{"formula": "Ta₂RuTe₄", "sg": "P1̄, no. 2", "xc": "r2SCAN+rVV10", "cell volume per atom [Å³ per atom]": 26.2}